DFT results

Compound & Symmetry & Case & Method & Remark & Result \\
\hline
cubic BaRuO$_{3}$ & - & - & PBEsol+DMFT & - & highest long-lived on-site d-electron moment in the paramagnetic (PM) phase 0.985 μ_B; instantaneous d-shell moment (maximum over sites) 1.751 μ_B; mass enhancement m*/m 2.109 \\
Ni1 Pd5 & P4/mmm, no. 123 & - & PBEsol+DMFT & - & highest long-lived on-site d-electron moment in the paramagnetic (PM) phase 0.660 μ_B; instantaneous d-shell moment (maximum over sites) 1.065 μ_B; mass enhancement m*/m 1.546 \\
3R-NbS$_{2}$ & R3m, no. 160 & shear strain of +4.5% between the [11$\bar{2}$0] and [0001] directions & PBEsol+DMFT & - & highest long-lived on-site d-electron moment in the paramagnetic (PM) phase 0.254 μ_B; instantaneous d-shell moment (maximum over sites) 1.689 μ_B; mass enhancement m*/m 1.180 \\
As4 Be1 Ge1 Mn1 Si1 & I$\bar{4}$, no. 82 & - & PBEsol+DMFT & - & highest long-lived on-site d-electron moment in the paramagnetic (PM) phase 4.179 μ_B; instantaneous d-shell moment (maximum over sites) 4.248 μ_B \\
As2 Fe1 Ir1 Rb1 & I$\bar{4}$m2, no. 119 & - & PBEsol+DMFT & - & highest long-lived on-site d-electron moment in the paramagnetic (PM) phase 0.929 μ_B; instantaneous d-shell moment (maximum over sites) 2.052 μ_B; mass enhancement m*/m 1.861 \\
In3 Ni2 Se6 V1 & P$\bar{6}$2m, no. 189 & - & PBEsol+DMFT & - & highest long-lived on-site d-electron moment in the paramagnetic (PM) phase 0.432 μ_B; instantaneous d-shell moment (maximum over sites) 1.837 μ_B; mass enhancement m*/m 1.278 \\
Mg1 Pt1 Ti1 Zn1 & F$\bar{4}$3m, no. 216 & - & PBEsol+DMFT & - & highest long-lived on-site d-electron moment in the paramagnetic (PM) phase 0.157 μ_B; instantaneous d-shell moment (maximum over sites) 1.714 μ_B; mass enhancement m*/m 1.171 \\
Cu1 F2 Li1 & R$\bar{3}$m, no. 166 & - & PBEsol+DMFT & - & highest long-lived on-site d-electron moment in the paramagnetic (PM) phase 0.000 μ_B; instantaneous d-shell moment (maximum over sites) 0.358 μ_B \\
Au1 In1 Ni1 & F$\bar{4}$3m, no. 216 & - & PBEsol+DMFT & - & highest long-lived on-site d-electron moment in the paramagnetic (PM) phase 0.314 μ_B; instantaneous d-shell moment (maximum over sites) 1.008 μ_B; mass enhancement m*/m 1.952 \\
Ir1 N2 Rh1 Sr2 & Pmmm, no. 47 & - & PBEsol+DMFT & - & highest long-lived on-site d-electron moment in the paramagnetic (PM) phase 0.083 μ_B; instantaneous d-shell moment (maximum over sites) 1.187 μ_B; mass enhancement m*/m 1.046 \\
Ti3C2Ta & P63/mmc & - & PBEsol+DMFT & - & highest long-lived on-site d-electron moment in the paramagnetic (PM) phase 0.089 μ_B; instantaneous d-shell moment (maximum over sites) 1.534 μ_B; mass enhancement m*/m 1.065 \\
Ba2 F2 O1 Se2 V2 & I4/mmm, no. 139 & uniaxial strain ε = -1.5% along [100] & PBEsol+DMFT & not the ground state & highest long-lived on-site d-electron moment in the paramagnetic (PM) phase 2.904 μ_B; instantaneous d-shell moment (maximum over sites) 3.009 μ_B \\
Fe1 Ir2 Rh2 & Cm, no. 8 & - & PBEsol+DMFT & not the ground state & highest long-lived on-site d-electron moment in the paramagnetic (PM) phase 2.130 μ_B; instantaneous d-shell moment (maximum over sites) 2.577 μ_B \\
Fe1 Pd5 & P$\bar{6}$2m, no. 189 & - & PBEsol+DMFT & - & highest long-lived on-site d-electron moment in the paramagnetic (PM) phase 3.112 μ_B; instantaneous d-shell moment (maximum over sites) 3.202 μ_B \\
Fe2 Ni1 W1 & P4/mmm, no. 123 & under 2.5 GPa pressure & PBEsol+DMFT & - & highest long-lived on-site d-electron moment in the paramagnetic (PM) phase 0.616 μ_B; instantaneous d-shell moment (maximum over sites) 1.866 μ_B; mass enhancement m*/m 1.835 \\
Al1 Co1 Ta1 & Imma, no. 74 & - & PBEsol+DMFT & - & highest long-lived on-site d-electron moment in the paramagnetic (PM) phase 0.230 μ_B; instantaneous d-shell moment (maximum over sites) 1.444 μ_B; mass enhancement m*/m 1.204 \\
VRuPtAu & Pmmm & - & PBEsol+DMFT & - & highest long-lived on-site d-electron moment in the paramagnetic (PM) phase 0.713 μ_B; instantaneous d-shell moment (maximum over sites) 1.997 μ_B; mass enhancement m*/m 1.529 \\
B1 Co1 & Pnma, no. 62 & +1.6% biaxial strain parallel to (001), zero out-of-plane strain & PBEsol+DMFT & - & highest long-lived on-site d-electron moment in the paramagnetic (PM) phase 0.091 μ_B; instantaneous d-shell moment (maximum over sites) 1.414 μ_B; mass enhancement m*/m 1.296 \\
LiVO2 & P63/mmc & - & PBEsol+DMFT & - & highest long-lived on-site d-electron moment in the paramagnetic (PM) phase 0.042 μ_B; instantaneous d-shell moment (maximum over sites) 1.616 μ_B \\
O3 Ru2 & C2/c, no. 15 & - & PBEsol+DMFT & - & highest long-lived on-site d-electron moment in the paramagnetic (PM) phase 0.309 μ_B; instantaneous d-shell moment (maximum over sites) 1.394 μ_B; mass enhancement m*/m 1.425 \\
Ag1 Co4 Cu1 Ti6 & I4/mmm, no. 139 & - & PBEsol+DMFT & - & highest long-lived on-site d-electron moment in the paramagnetic (PM) phase 0.462 μ_B; instantaneous d-shell moment (maximum over sites) 1.672 μ_B; mass enhancement m*/m 1.531 \\
Ru2Ir & P-6m2 & - & PBEsol+DMFT & - & highest long-lived on-site d-electron moment in the paramagnetic (PM) phase 0.094 μ_B; instantaneous d-shell moment (maximum over sites) 1.589 μ_B \\
Ti3AlC & Pm-3m & - & PBEsol+DMFT & - & highest long-lived on-site d-electron moment in the paramagnetic (PM) phase 0.107 μ_B; instantaneous d-shell moment (maximum over sites) 1.601 μ_B; mass enhancement m*/m 1.180 \\
L12 MnNi3 & Pm-3m & -0.8% biaxial strain in the (001) plane & PBEsol+DMFT & - & highest long-lived on-site d-electron moment in the paramagnetic (PM) phase 3.418 μ_B; instantaneous d-shell moment (maximum over sites) 3.604 μ_B \\
Cu1 Mg1 Ni1 Y1 & F$\bar{4}$3m, no. 216 & - & PBEsol+DMFT & - & highest long-lived on-site d-electron moment in the paramagnetic (PM) phase 0.093 μ_B; instantaneous d-shell moment (maximum over sites) 0.963 μ_B; mass enhancement m*/m 1.139 \\
Nb & - & -1% biaxial strain parallel to (001) & PBEsol+DMFT & - & highest long-lived on-site d-electron moment in the paramagnetic (PM) phase 0.103 μ_B; instantaneous d-shell moment (maximum over sites) 1.743 μ_B; mass enhancement m*/m 1.117 \\
C15 TaV$_{2}$ & Fd$\bar{3}$m, no. 227 & - & PBEsol+DMFT & - & highest long-lived on-site d-electron moment in the paramagnetic (PM) phase 0.222 μ_B; instantaneous d-shell moment (maximum over sites) 1.868 μ_B; mass enhancement m*/m 1.166 \\
LaRhGe & P-6m2 & on the lattice of LaNiGe & PBEsol+DMFT & - & highest long-lived on-site d-electron moment in the paramagnetic (PM) phase 0.064 μ_B; instantaneous d-shell moment (maximum over sites) 1.174 μ_B; mass enhancement m*/m 1.047 \\
Co1 Ni4 Pd1 & P3m1, no. 156 & uniaxial strain ε = -1.2% along [11$\bar{2}$0] & PBEsol+DMFT & - & highest long-lived on-site d-electron moment in the paramagnetic (PM) phase 1.263 μ_B; instantaneous d-shell moment (maximum over sites) 1.778 μ_B; mass enhancement m*/m 2.638 \\
1T-NbTe$_{2}$ & P$\bar{3}$m1, no. 164 & - & PBEsol+DMFT & - & highest long-lived on-site d-electron moment in the paramagnetic (PM) phase 0.189 μ_B; instantaneous d-shell moment (maximum over sites) 1.774 μ_B; mass enhancement m*/m 1.144 \\
In5 Mg3 Ni4 & P$\bar{4}$3m, no. 215 & - & PBEsol+DMFT & - & highest long-lived on-site d-electron moment in the paramagnetic (PM) phase 0.040 μ_B; instantaneous d-shell moment (maximum over sites) 0.912 μ_B; mass enhancement m*/m 1.133 \\
Mo1 Ni1 O3 & R$\bar{3}$, no. 148 & +2% biaxial strain parallel to (0001), zero out-of-plane strain & PBEsol+DMFT & - & highest long-lived on-site d-electron moment in the paramagnetic (PM) phase 1.788 μ_B; instantaneous d-shell moment (maximum over sites) 1.869 μ_B \\